DFT results

Crystal  Symmetry  Case  Theory  Result
LaNi2Si2  I4/mmm  -  r²SCAN  states at the Fermi level 0.71 per eV per atom
Fe₃Rh₂Pt  P4/mmm, No. 123  -  r²SCAN  resistivity times mean free path along worst axis 24.6 ×10⁻¹⁶ Ω m²
Cr2Ti3Nb(PO4)6  P1  -  r2SCAN+U  field gradient Vzz (Nb) -6.29 ×10²¹ V/m²; field gradient's asymmetry (Nb) 0.75; quadrupole coupling size (Nb) 48.6 MHz; highest NQR line (Nb) 7.72 MHz
CdMn₂Cl₆  P3̄1m, No. 162  -  r2SCAN+U+rVV10  mean spins with what they induce (Mn) 5 μB
IrPtZn₅  P4/mmm, No. 123  -  r²SCAN  resistivity times mean free path along worst axis 15.1 ×10⁻¹⁶ Ω m²
Th₆Sb₃AsP₂  C2/m, No. 12  -  r2SCAN+rVV10  states at the Fermi level per eV per atom of its element (P 3p) 0.037
Na₃In₃USe₈  R3̄m, No. 166  -  r2SCAN+rVV10  quadrupole coupling size (In) 29.6 MHz; highest NQR line (In) 4.80 MHz
Zr₂NiC  Cmcm, No. 63  -  r²SCAN  colour CIELAB (L*) 77; colour CIELAB (a*) -3; colour CIELAB (b*) 2; colour CIELAB (C*) 3
PtCu₂AuZn₄  Pmm2, No. 25  -  r²SCAN  states at the Fermi level per eV per atom of its element (Pt 5d) 0.21; states at the Fermi level per eV per atom of its element (Cu 3d) 0.085; states at the Fermi level per eV per atom of its element (Au 5d) 0.060; states at the Fermi level per eV per atom of its element (Zn 3d) 0.006
Ti₅Re₄Rh  P4/mmm, No. 123  -  r²SCAN  interband ε2 (3 eV) 18; interband ε2 (5 eV) 15
SrMgB₂O₅  P2₁/c, No. 14  -  r²SCAN  elastic constant (C11) 92.8 GPa; elastic constant (C12) 45.2 GPa; elastic constant (C13) 51.6 GPa; elastic constant (C22) 213 GPa; elastic constant (C23) 80.5 GPa; elastic constant (C33) 235 GPa
NaTlOsCl6  C2  -  r2SCAN+rVV10  volume 28 Å³ per atom
Mg2NiIrO6  P21/c  -  r2SCAN+U  magnetic moment 0.1 μB per atom
CoAu₂Zn₈  Immm, No. 71  -  r²SCAN  resistivity times mean free path along worst axis 28.6 ×10⁻¹⁶ Ω m²
Sc₄Mg₅In  C2/m, No. 12  -  r²SCAN  plasma frequency 3.02 eV; rms Fermi velocity 3.50 ×10⁵ m/s; resistivity times mean free path 20.4 ×10⁻¹⁶ Ω m²; lowest plasma frequency 2.86 eV; highest plasma frequency 3.20 eV; resistivity times mean free path along best axis 19.1 ×10⁻¹⁶ Ω m²
Zr₂Pd₃Zn₂  C2/m, No. 12  -  r²SCAN  formation energy -0.6 eV per atom
AgIrBr₆  C2/m, No. 12  193Ir Mössbauer spectrum  r2SCAN+rVV10  isomer shift against Ir metal (Ir) -1.47 mm/s
NiAl  R3̄, No. 148  -  r²SCAN  electrons per atom (filled shells, Ni 3d) 8.9; band centre from the Fermi level (filled shells, Ni 3d) -2.50 eV; electrons per atom (filled shells, Al 3p) 2.4; band centre from the Fermi level (filled shells, Al 3p) -4.61 eV
HfCoRu₂B  P4/mmm, No. 123  -  r²SCAN  magnetic moment 0.0 μB per atom
SmOCl  P4/nmm  -  r2SCAN shifted to the HSE06 gap  refractive index at 589 nm (across c) 2.03; refractive index at 589 nm (along c) 1.99
Hf3Ru3GeAs2  P-62m  -  r²SCAN  permittivity at 633 nm (ε1) 15; permittivity at 633 nm (ε2) 25
C₁₄H₆BiClN₂O₄  P1̄, No. 2  -  r2SCAN+rVV10  electrons per atom (filled shells, Cl 3p) 5.5; band centre from the valence band top (filled shells, Cl 3p) -1.50 eV
YCoGa₃Ge  I4mm, No. 107  -  r²SCAN  formation energy -0.5 eV per atom
YNiP  P6₃/mmc, No. 194  -  r²SCAN  interband ε2 (0.5 eV) 27; interband ε2 (0.75 eV) 17; interband ε2 (1 eV) 16; interband ε2 (1.25 eV) 13; interband ε2 (1.5 eV) 15; interband ε2 (2 eV) 11